Simulation summary

HISS + one-dimensional multiphonon theory with HSE06 coupling predicts that the Mn$_{Hf}$ defect in baddeleyite-type hafnium dioxide (spin magnetic moments of 3 and 4 μB in charge states 0 and -1, respectively) (remark: the host also self-traps holes; other routes probably dominate; depends on where the coupling is taken; such values missed their lab check badly, and real capture can be far faster) has a σ$_p$ (direct multiphonon, 300 K, q = -1) of 2.1e-16 cm².